DFT results

formula, case, method, remark, ΔγGB (specific resistance change from the clean GB) [fΩ m²], Sharvin-corrected specific resistance [fΩ m²], mean electron reflectivity [%], G/A (Landauer) [×10¹⁵ S/m²]
cobalt on the Al sublattice at the Σ3 (112)[1-10] symmetric tilt grain boundary in RuAl with the CsCl structure, 4.59 solute atoms per nm², LDA + Landauer transport, the same calculation in r2SCAN missed its lab check on pure metals' clean boundaries; what a magnetic solute adds depends strongly on the functional; may not be converged, 0.82, 1.44, 66.3, 0.4610